Calculated properties

According to r2SCAN, the Cu6TaNbTe8(3 1 1) surface (space group #216) (remark: may be polar) has a surface energy per unit area of 0.5 J/m².
According to r2SCAN, the NaGeN(11-21) surface (space group #186) (remark: may be polar) has a surface energy per unit area of 0.8 J/m².
According to r2SCAN, a (1 1 0) slab of YAGG (Y3Ga3Al2O12) has a surface energy per unit area of 2.2 J/m².
According to r2SCAN+rVV10, the PbAs2Te4(2 0 -1) surface (space group #12) has a surface energy per unit area of 0.3 J/m².
At the r2SCAN level, the (001) surface of Mn3Cu2As3 (space group I4/mmm) shows a surface energy per unit area of 0.6 J/m².
According to PBEsol, the cobalt digermanide(1 1 0) surface (space group #225) (spin polarization neglected) has a surface energy per unit area of 1.3 J/m².
At the r2SCAN level, the CsNb3O8(0 1 0) surface (space group #63) shows a surface energy per unit area of 0.3 J/m².
According to r2SCAN, the Tl2AgAuGe2Te6(1 0 0) surface (space group #15) has a surface energy per unit area of 0.1 J/m².
At the r2SCAN level, the (100) surface of Cs2LuGaO4 (space group P1) shows a surface energy per unit area of 0.7 J/m².
According to r2SCAN, the Sr6Mg23Zn(1 1 1) surface (space group #225) has a surface energy per unit area of 0.7 J/m².
According to r2SCAN, the (110) surface of Ba4GaAl5WO16 (space group I-4m2) (remark: may be polar) has a surface energy per unit area of 1.2 J/m².
At the r2SCAN level, the Tc3N2(01-15) surface (space group #166) shows a surface energy per unit area of 2.3 J/m².
At the r2SCAN+U level, the CdMnAlF7(1 0 1) surface (space group #11) shows a surface energy per unit area of 0.6 J/m².
According to PBEsol, the A15 Mo3Ge(2 2 1) surface has a surface energy per unit area of 2.9 J/m².
At the r2SCAN level, the Ta2Nb6B(1 1 1) surface (space group #63) shows a surface energy per unit area of 2.4 J/m².
According to r2SCAN, the (103) surface of Li2GeP2 (space group I-42d) has a surface energy per unit area of 0.6 J/m².
At the r2SCAN level, the orthorhombic-I zirconium(IV) oxide(1 0 1) surface shows a surface energy per unit area of 1.4 J/m². As measured, ZrO2 (phase not stated) has a mean surface energy of 0.6 J/m².
At the r2SCAN level, the Ti9Sn4O26(2 0 1) surface (space group #12) (remark: may be polar) shows a surface energy per unit area of 0.8 J/m².
According to r2SCAN+rVV10, the BiSnSe2(2 0 1) surface (space group #123) has a surface energy per unit area of 0.1 J/m².
At the r2SCAN level, the BaNi2P8(0 1 1) surface (space group #44) (spin polarization neglected) (remark: perhaps lowered by a distortion) shows a surface energy per unit area of 0.3 J/m².
According to r2SCAN+rVV10, the LiIn4P3TeS(0 0 1) surface (space group #44) has a surface energy per unit area of 0.5 J/m².
According to r2SCAN, the ScZr4Os5(3 0 -1) surface (space group #12) has a surface energy per unit area of 2.7 J/m².
At the r2SCAN level, the BeZnSn2As4(1 2 1) surface (space group #82) shows a surface energy per unit area of 0.8 J/m².
According to r2SCAN+U, the Lu2BiGa3Mo2O12(1 0 0) surface (space group #142) (remark: may be polar) has a surface energy per unit area of 1.5 J/m².
At the r2SCAN level, the Ni2BeSi(1 1 0) surface (space group #225) (spin polarization neglected) shows a surface energy per unit area of 1.8 J/m².
At the r2SCAN level, the Mg2In(20-21) surface (space group #189) shows a surface energy per unit area of 0.7 J/m².
At the r2SCAN level, the Rb2CuVO4(1 0 1) surface (space group #31) (remark: perhaps lowered by a distortion) shows a surface energy per unit area of 0.1 J/m².
According to r2SCAN, the (10-11) surface of CoIrAl6 (space group P-6m2) (no spin) has a surface energy per unit area of 1.5 J/m².
At the r2SCAN level, the (102) surface of K2GeH2 (space group P-1) (remark: perhaps lowered by a distortion) shows a surface energy per unit area of 0.1 J/m².
At the r2SCAN level, the (111) surface of Si3(BO3)4 (space group I-43d) (remark: may be polar) shows a surface energy per unit area of 1.4 J/m².
At the r2SCAN level, the PbTi2SnO6(11-20) surface (space group #160) shows a surface energy per unit area of 0.7 J/m².
According to r2SCAN, the Ca2MgPd2(0 0 1) surface (space group #71) has a surface energy per unit area of 0.8 J/m².